Computed values

Crystal	System	Theory	Adsorption energy of HCOO by RPBE [eV]
monoclinic nickel diphosphide	(100) surface plane	RPBE	-0.55